orthorhombic CuNa₂As(110) surface in Cmcm, #63 | r2SCAN | surface energy: 0.49 J/m2